With rev-vdW-DF2, we obtain for one zinc atom incorporated on the aluminum sublattice in the outermost plane of the aluminum-terminated (100) face of NiAl a vertical position of Zn above the clean surface's outermost atoms of 0.01 angstrom, an off-center displacement of Zn of 0.01 angstrom, a shortest Zn–Ni distance of 2.48 angstrom, a shortest Zn–Al distance of 2.85 angstrom, a partial charge on Zn from Bader analysis of 0.02 e and a maximum displacement of the host atoms of 0.04 angstrom.